DFT results

crystal	system	functional	Ge-Cl distance at the transition state (a bond that the reaction forms) [Å]	Mo-H distance at the transition state (a bond that the reaction forms) [Å]	Ge-H distance at the transition state (a bond that the reaction breaks) [Å]	Mo-Cl distance at the transition state (a bond that the reaction breaks) [Å]	lower bound on the transition state's imaginary frequency [cm-1]	zero-point correction to the transition-state energy (relative to the separated reactants) [eV]
2×1-reconstructed Ge(100) with both atoms of each dimer terminated by one H apiece	reaction Ge-H* + MoOCl4 → Ge-Cl* + MoHOCl3, in-plane cell area 1.28 nm²	r2SCAN+rVV10	2.36	1.78	1.89	2.84	52	-0.02